{"formula": "adsorbed RhCl(PF₃)₂ on Rh(111) with preadsorbed O at 10.2 atoms/nm²", "case": "1.57 nm² of surface per periodic cell", "xc": "r2SCAN+rVV10//rev-vdW-DF2", "remark": "the same calculation in rev-vdW-DF2 missed its lab check on clean surfaces; it may split as it lands; the slab's lower magnetic state isn't used", "E_ads − E_ads(clean surface), positive if weaker [eV]": 0.95}
{"formula": "SiH2CH3 adsorbed on Si-terminated tetragonal MoSi2(112) precovered with 3.6 (Cp) per nm²", "case": "1.65 nm² of surface per periodic cell", "xc": "rev-vdW-DF2", "remark": "this method missed its lab check on clean surfaces; the layer rearranges into a higher form than its reference, and a lower one may exist; the search may have missed a lower arrangement of the layer; the clean surface's cell may differ in width", "E_ads − E_ads(clean surface), positive if weaker [eV]": 0.79}
{"formula": "H₂O on Ru(101̄5) with 2.4 Me-amd nm⁻² preadsorbed", "case": "1.69 nm² cell, Me-amd: N,N'-dimethylacetamidinate", "xc": "r2SCAN+rVV10//rev-vdW-DF2", "remark": "the same calculation in rev-vdW-DF2 missed its lab check on clean surfaces; the clean surface's cell may differ in width", "E_ads − E_ads(clean surface), positive if weaker [eV]": 0.20}
{"formula": "HCOO on (CH₃)₃CN-precovered Mo(110) (1.7 (CH₃)₃CN/nm²)", "case": "1.75 nm² of surface per periodic cell", "xc": "rev-vdW-DF2", "remark": "this method missed its lab check on clean surfaces; the clean surface's cell may differ in width", "E_ads − E_ads(clean surface), positive if weaker [eV]": -0.12}
{"formula": "Ru(C6H6)(chd) adsorbed on Al-terminated RuAl(100) precovered with 16.1 H per nm²", "case": "1.61 nm² cell, chd: 1,3-cyclohexadiene", "xc": "r2SCAN+rVV10//rev-vdW-DF2", "remark": "the same calculation in rev-vdW-DF2 missed its lab check on clean surfaces; it binds differently on the clean surface", "E_ads − E_ads(clean surface), positive if weaker [eV]": -1.30}
{"formula": "atomic I adsorbed on Co/Si-terminated CoSi(100) precovered with 1.9 (Cp) per nm²", "case": "1.56 nm² cell", "xc": "RPBE//rev-vdW-DF2", "remark": "the same calculation in rev-vdW-DF2 missed its lab check on clean surfaces; the clean surface's cell may differ in width", "E_ads − E_ads(clean surface), positive if weaker [eV]": -0.04}